silanol-terminated SiO2(101) in the α-cristobalite structure, α_OH = 4.9 OH/nm² (single silanols only), reaction O-TaCl4* + AlHMe2 → O-TaHCl3* + AlMe2Cl (ligand swap with a co-reactant; following O-H* + TaCl5 → O-TaCl4* + HCl; the grafted Ta is bonded to one O and one OH of the surface), cell cross-section 1.63 nm² parallel to the surface by r2SCAN+rVV10 (remark: not checked against measurements) → E(separated products) − E(separated reactants) -0.36 eV, reaction energy ΔE, separated reactants → separated products, at the most favorable site found -0.44 eV, energy change from separated reactants to products still adsorbed on the surface -1.64 eV, energy needed to release the adsorbed product into the gas phase 1.28 eV
monoclinic HfO2 (space group P21/c), N on O's site next to N on O's site, on the O site with 3 Hf neighbours at a mean 2.08 Å and the O site with 3 Hf neighbours at a mean 2.08 Å, net spin 1 μB at charge +3 and 2 μB at charge +2, in a metastable form at charge +3 by DD-r2SCAN (remark: it has rearranged away from the named sites; the spin is unsure; such values missed their lab check) → lattice relaxation energy in charge state +3, starting from the relaxed structure of charge state +2 1.37 eV, Huang-Rhys parameter for charge state +3, from the relaxed geometry of charge state +2 34, energy of the effective phonon mode at charge +3, 1D configuration coordinate for the +3/+2 transition 35 meV, lattice relaxation energy in charge state +2, starting from the relaxed structure of charge state +3 1.43 eV, Huang-Rhys parameter for charge state +2, from the relaxed geometry of charge state +3 36, energy of the effective phonon mode at charge +2, 1D configuration coordinate for the +3/+2 transition 36 meV